Calculated properties

With PBEsol, we obtain for NaLi2Y3S6 (C2/m) a mean Na–neighbor distance (6 nearest neighbors) of 2.791 Å and a mean Li–neighbor distance (6 nearest neighbors) of 2.745 Å.